crystal & case & theory & remark & onset of the O K-edge absorption (where the cross-section reaches 0.25 Mb) [eV] & centroid of the O K-edge absorption (over 528 to 548 eV) [eV] & peak energy of the O K-edge absorption (1st of 3 peaks) [eV] & peak energy of the O K-edge absorption (2nd of 3 peaks) [eV] & peak energy of the O K-edge absorption (3rd of 3 peaks) [eV] \\
\hline
amorphous InGaZnO4 of low density (4.75 g/cm³) & O atom (of a hydroxyl; neighbours Ga at 1.81 Å (which has 4 O), Zn at 1.96 Å (4 O); H at 1.034 Å; 1.03 Å from the defect) at interstitial H (charge +1; as a hydroxyl; nearest metals Ga at 2.2 Å, Zn at 2.3 Å, Zn at 2.4 Å, In at 3.1 Å and Ga at 3.1 Å), 1 eV broadening, energy scale calibrated to ZnO's measured peak & r²SCAN with half a core hole & such values missed their lab check; a learned potential made the glass; includes a lasting rearrangement of the glass & 533.48 & 540.39 & 537.6 & 540.1 & 542.6 \\